Simulation summary

trigonal S1 Se1 Ti1 (space group P3m1, No. 156) by LDA => density of states within about 0.4 eV of the Fermi level 0.305 states/eV per atom
orthorhombic Nb1 Sc1 Si1 (space group Fmmm, No. 69) by GGA-PBEsol => density of states within about 0.4 eV of the Fermi level 0.627 states/eV per atom
tetragonal N1 Ru1 W1 (space group P4/nmm, No. 129) by revTPSS => density of states within about 0.4 eV of the Fermi level 0.677 states/eV per atom
Sn3SiGe4 (space group P-43m), Sb substituting for Sn, 1 in 12 by LDA => density of states within about 0.4 eV of the Fermi level 0.144 states/eV per atom